Simulation summary

| compound | symmetry | theory | absolute value of the nuclear quadrupole coupling constant of magnesium [MHz] | highest Mg NQR frequency [MHz] | EFG V_zz (W) [×10²¹ V/m²] | EFG asymmetry parameter η at the W site |
|---|---|---|---|---|---|---|
| SrMg₂WN₄ | Pmn2₁, no. 31 | r²SCAN | 4.55 | 1.36 | -14.2 | 0.48 |